Simulation summary

Within PW91, NaLiNb2Se6 (R32) (pressure: 3 GPa) is found to have a density of states within about 0.2 eV of the Fermi level of 0.197 states/eV per atom.

Within PBE, IrCoSi2 (Pmn2_1) is found to have a density of states within about 0.2 eV of the Fermi level of 0.418 states/eV per atom.

Within PBEsol, Pt2Ni2SiGe3 (Pm) (-1.5% biaxial strain in the (001) plane) is found to have a density of states within about 0.2 eV of the Fermi level of 0.357 states/eV per atom, an energy relative to the unstrained cell of 5.136 meV/atom and a mean in-plane stress, positive in tension of -3.768 GPa.

Co2PtNiSi4 (Pm) was studied in PBE, where its density of states within about 0.2 eV of the Fermi level equals 0.276 states/eV per atom.

ordered Si0.5Ge0.3Sn0.2 (R3m) (uniaxially strained by +1.2% along [0001]) was studied in LDA, where its density of states within about 0.2 eV of the Fermi level equals 0.043 states/eV per atom, its energy relative to the unstrained cell equals 1.517 meV/atom and its uniaxial stress, positive in tension equals 1.757 GPa.

Within PBEsol, TiTaSi4 (F222) (+3% uniaxial strain along [100]) is found to have a density of states within about 0.2 eV of the Fermi level of 0.249 states/eV per atom, an energy relative to the unstrained cell of 13.22 meV/atom and a uniaxial stress, positive in tension of 9.762 GPa.

Within LDA, B1 ZrN ((001) in-plane biaxial strain of +2%) is found to have a density of states within about 0.2 eV of the Fermi level of 0.329 states/eV per atom, a mean Fermi velocity of 10.17 10⁵ m/s, an energy relative to the unstrained cell of 18.48 meV/atom and a mean in-plane stress, positive in tension of 11.94 GPa.

Experimentally, Fe0.5Ni0.5 (alloy, Fm-3m) at ambient pressure has an ordered moment of 2.6 μB (for Fe, neutron diffraction and magnetometry). L10 NiFe (P4/mmm) (at 3 GPa) was studied in PBE, where its density of states within about 0.2 eV of the Fermi level equals 0.635 states/eV per atom, its mean Fermi velocity equals 4.681 10⁵ m/s, its spin polarisation near the Fermi level equals -40.20 % and its largest spin moment on one atom equals 2.606 μB.

Within PBE, TiTa2NbC4 (Cmmm) is found to have a density of states within about 0.2 eV of the Fermi level of 0.322 states/eV per atom.

Within PBE, PdNiGe2 (Pmn2_1) (uniaxially strained by +3% along [010], zero transverse strain) is found to have a density of states within about 0.2 eV of the Fermi level of 0.294 states/eV per atom.

Within r2SCAN, SnCd2Te3 (I4/mmm) is found to have a density of states within about 0.2 eV of the Fermi level of 0.233 states/eV per atom.

InAuP2 (R3m) was studied in PBEsol, where its density of states within about 0.2 eV of the Fermi level equals 0.541 states/eV per atom and its mean Fermi velocity equals 6.219 10⁵ m/s.

VMoN2 (P6_3/mmc) ((0001) in-plane biaxial strain of +0.8%) was studied in PBEsol, where its density of states within about 0.2 eV of the Fermi level equals 0.320 states/eV per atom.

Within LDA, SrCdAlSi2 (P3m1) is found to have a density of states within about 0.2 eV of the Fermi level of 0.409 states/eV per atom.

Within r2SCAN+rVV10, HfSnSe3Te (P3m1) is found to have a density of states within about 0.2 eV of the Fermi level of 0.099 states/eV per atom.

Ti4CN3 (C2/m) (+0.8% uniaxial strain along [100]) was studied in LDA, where its density of states within about 0.2 eV of the Fermi level equals 0.361 states/eV per atom, its energy relative to the unstrained cell equals 0.908 meV/atom and its uniaxial stress, positive in tension equals 3.876 GPa.